First-principles data

Task: estimate the PW91 result for a (11-20)-oriented surface of ZnSiN2 (R3m) (6.2 Å film) (remark: doubtful: it includes the strain energy of another functional's geometry).
Answer: surface formation energy 1.24 J/m2

Task: estimate the DFT-PBEsol result for a (010)-oriented surface of TaNbB2 (Amm2) (9.8 Å film).
Answer: surface formation energy 4.35 J/m2

Task: estimate the revPBE result for a (100)-oriented surface of VO2(R) (11.3 Å film) (remark: doubtful: it includes the strain energy of another functional's geometry).
Answer: surface formation energy 0.39 J/m2

Task: estimate the DFT-PBEsol result for the (110) surface of AgI (Fm-3m) (8.5 Å film).
Answer: surface formation energy 0.27 J/m2

Q: What does PET-MAD-S 1.6 (machine-learned potential) give for the (100) surface of Nb2C (Pnma) (5.4 Å film)?
A: The surface formation energy is 3.14 J/m2.

Task: estimate the DFT-PBE result for a (10-10)-oriented surface of wurtzite CdTe (P63mc) (12.1 Å film).
Answer: surface formation energy 0.18 J/m2

Q: What does DFT-PBE give for the (110) surface of Hf2PtCu (P4/mmm) (4.7 Å film)?
A: The surface formation energy is 1.65 J/m2.

Task: estimate the DFT-PBEsol result for a (100)-oriented surface of CoB (Pnma) (5.1 Å film).
Answer: surface formation energy 3.47 J/m2